First-principles data

Pt9CuGa2 [P4/mmm] by r2SCAN meta-GGA -> L* value 84, CIE 1976 a* coordinate -3, yellowness (b*) 2, C* 4
tetragonal InPd₁₄Nb [P4/mmm, no. 123] by r2SCAN meta-GGA -> L* value 86, CIE 1976 a* coordinate -1, yellowness (b*) 3, C* 3
orthorhombic CuTa [Pmmn, no. 59] by r2SCAN meta-GGA -> L* value 78, CIE 1976 a* coordinate 3, yellowness (b*) -3, C* 4
TaPtS5 [Cmcm] by r²SCAN+rVV10 -> L* value 67, CIE 1976 a* coordinate -4, yellowness (b*) -2, C* 4